ordered Ga0.5Al0.5N [P3m1, no. 156], P3m1 atomic arrangement with 12% mixed pairs; DFT-LDA (remark: doubtful: it includes the strain energy of another functional's geometry); energy relative to the P3m1 order with 25% unlike pairs: 0.070 meV/atom
ordered Mg0.5Zn0.5Se [P3m1, no. 156], P3m1 atomic arrangement with 12% mixed pairs; GGA-PBEsol; energy relative to the P3m1 order with 25% unlike pairs: -1.021 meV/atom
ordered In0.5Ga0.5N [P3m1, no. 156], P3m1 atomic arrangement with 38% mixed pairs; BLYP (remark: doubtful: it includes the strain energy of another functional's geometry); energy relative to the P3m1 order with 25% unlike pairs: 0.279 meV/atom
ordered CdS0.5Se0.5 [P3m1, no. 156], P3m1 atomic arrangement with 12% mixed pairs; PBE+D3(BJ) (remark: doubtful: it includes the strain energy of another functional's geometry); energy relative to the P3m1 order with 25% unlike pairs: -0.292 meV/atom
magnesium manganese zinc oxide Mg3MnZn2O6 [P3m1, no. 156], P3m1 atomic arrangement with 12% mixed pairs; SevenNet-0 (machine-learned potential); energy relative to the P3m1 order with 25% unlike pairs: 0.337 meV/atom
HfSSe [P-3m1, no. 164], P-3m1 atomic arrangement with 25% mixed pairs; PBE+D3(BJ); energy relative to the P3m1 order with 25% unlike pairs: -2.775 meV/atom
Ga2NP [P3m1, no. 156], P3m1 atomic arrangement with 12% mixed pairs; PET-OMat-S (machine-learned potential); energy relative to the P3m1 order with 25% unlike pairs: -10.58 meV/atom
ordered In0.5Sc0.5N [P3m1, no. 156], P3m1 atomic arrangement with 38% mixed pairs; PET-MAD-S 1.6 (machine-learned potential); energy relative to the P3m1 order with 25% unlike pairs: 3.356 meV/atom
ordered In0.5Ga0.5P [P3m1, no. 156], P3m1 atomic arrangement with 38% mixed pairs; r²SCAN (remark: doubtful: it includes the strain energy of another functional's geometry); energy relative to the P3m1 order with 25% unlike pairs: 0.116 meV/atom
Hf2Se3Te [P-3m1], P-3m1 order with 25% unlike pairs; rev-vdW-DF2 (remark: doubtful: it includes the strain energy of another functional's geometry); energy relative to the P3m1 order with 25% unlike pairs: -0.121 meV/atom
ordered ZnS0.5Te0.5 [P63mc, no. 186], P3m1 atomic arrangement with 50% mixed pairs; PBEsol+U (remark: doubtful: it includes the strain energy of another functional's geometry); energy relative to the P3m1 order with 25% unlike pairs: 3.908 meV/atom
TiSiC2 [P63mc], P3m1 order with 50% unlike pairs; PET-OMAD-S (machine-learned potential); energy relative to the P3m1 order with 25% unlike pairs: 50.44 meV/atom